Computed values

## Al–Si–Ta–O–N glass (17.4 at.% Al, 15.6 at.% Si, 4.1 at.% Ta, 54.2 at.% O and 8.8 at.% N)
r²SCAN results
remark: a learned potential made the glass
formation energy: -2.695 eV/atom